r²SCAN+rVV10 run on monoclinic Ge5As4P25 in C2 finished: calculated Kane parameter Ep for the transition across the lowest direct bandgap = 1.00 eV